Simulation summary

Cs2NiPt3Ge4 [C222] | PBEsol | formation energy: -0.39 eV/atom